Computed values

formula, system, functional, remark, binding energy (positive if bound) relative to interstitial H 6.9 Å into the amorphous InGaZn4O7 (Fermi level at the VBM of amorphous InGaZn4O7) [eV], binding energy (positive if bound) relative to interstitial H 6.9 Å into the amorphous InGaZn4O7 (Fermi level at mid-gap of amorphous InGaZn4O7) [eV]
Hf on Zn's site with added H near the interface of amorphous Al2O3 on amorphous InGaZn4O7, 2.3 Å into the amorphous InGaZn4O7 from interface 1, DFT-HSE06, one site in one model; its depth differs with its charge; not checked against measurements, -0.72, -0.72